| formula | space group | case | functional | result |
|---|---|---|---|---|
| tetragonal BaRhIrSn2 | I-4m2 | - | DFT-r2SCAN | atomic volume 24 Å³ per atom |
| tetragonal V3Ag2 | I4/mmm | in the unit cell of Ti3Ag2 | DFT-PBEsol | mean density of states in a window of roughly ±0.2 eV centred on E_F 0.962 states/eV per atom; G_Hill 33.73 GPa; E_VRH 87.20 GPa; elastic stiffness coefficient c11 133.3 GPa; elastic stiffness coefficient c12 43.61 GPa; elastic stiffness coefficient c13 54.79 GPa |